First-principles data

Q: What does DFT-r2SCAN give for H in an interstitial position in In4Mg19Ba6 (space group F-43m)?
A: The single-atom hydrogen binding energy in the host is 0.94 eV, the excess volume of the cell with one added H atom over the pristine cell is -10.8 Å3 and the change in total cell magnetisation on addition of one hydrogen atom is -0.93 μB.

Q: What does DFT-r2SCAN give for H in an interstitial position in SnFe3 (space group R-3m) (remark: in a cell of 12 atoms)?
A: The single-atom hydrogen binding energy in the host is -0.03 eV and the excess volume of the cell with one added H atom over the pristine cell is 2.1 Å3.